Calculated properties

Compound & Symmetry & Theory & Cell volume per atom [Å^3/atom] \\
\hline
Ag5AlS4 & P21 & r2SCAN+rVV10 & 20 \\